DFT results

When the reaction [C5H9O2]* + Hf(NMe2)4 → NMe2* + [C5H9O2]Hf(NMe2)3* (Hf(NMe2)4 = tetrakis(dimethylamido)hafnium) at a full inhibitor layer of pivalic acid (bound by tBuCOOH → C5H9O2* + ½ H2; 3.4 per nm²) on bare Cu(111) (1.48 nm² cell, gas at 10 Pa) is calculated with transition-state theory on r2SCAN+rVV10 (remark: not checked against measurements; from a constrained structure, not a true saddle; with estimated vibrations), the lg(A/s⁻¹) for the forward reaction of the adsorbed reactant, T = 250 °C is 9.9 and the log10(k/s⁻¹) from the adsorbed state at 250 °C is -8.8.